Simulation summary

crystal  symmetry  case  method  remark  result
MoSc2N2O2  P-6m2  at the lattice parameters of Y2MoN2O2  RPBE  -  DOS within ~0.2 eV of E_F 0.214 states/eV per atom
CrNbS4  P-6m2  -  PBE  doubtful  DOS within ~0.2 eV of E_F 0.484 states/eV per atom
GeTaCSn  P3m1  P = 12 GPa  PBEsol  -  DOS within ~0.2 eV of E_F 0.632 states/eV per atom
rock-salt InSe  Fm-3m  -  PBE  -  DOS within ~0.2 eV of E_F 0.521 states/eV per atom; average Fermi velocity 8.047 10⁵ m/s; unscreened plasma energy averaged over polarisation directions 6.354 eV; orientation-averaged ρλ product 10.98 10⁻¹⁶ Ω m²
GaNiPtCu  F-43m  -  PBE  -  DOS within ~0.2 eV of E_F 0.542 states/eV per atom; average Fermi velocity 5.326 10⁵ m/s
Mg2AsH  P4/mmm  -  PW91  -  DOS within ~0.2 eV of E_F 0.080 states/eV per atom; Voigt–Reuss–Hill shear modulus 38.80 GPa; E_VRH 95.61 GPa; second-order elastic constant C11 111.5 GPa; second-order elastic constant C12 46.15 GPa; second-order elastic constant C13 16.67 GPa
HfTe2 (hafnium ditelluride)  P-3m1  -  PBE+D3(BJ)  -  DOS within ~0.2 eV of E_F 0.297 states/eV per atom; average Fermi velocity 5.122 10⁵ m/s
VOBr (vanadium(III) oxybromide)  -  2D slab, uniaxial strain of +4% parallel to the shortest primitive vector  PBEsol  -  DOS within ~0.2 eV of E_F 0.737 states/eV per atom; spin polarization near the Fermi level 100 %; highest spin moment of any atom 1.844 μB